DD-PBE0 on HSE06 geometries gives a vacancy of Si in 3C-SiC (space group F-43m) (3C polytype, charge +1, spin 1/2, about C2v symmetry, nucleus: C with 4 Si at 1.89 to 1.90 Å, 2.94 Å from the atom with the most spin, mean of 4 alike) (remark: a lower, rearranged state exists; the state is in doubt; may be spin-contaminated) a carbon-13 contact hyperfine coupling of 13.9 MHz, a dipolar ¹³C hyperfine coupling constant T (A∥ = a_iso + 2T) of 3.80 MHz and a net spin within the atom's Voronoi cell of 0.035 electrons.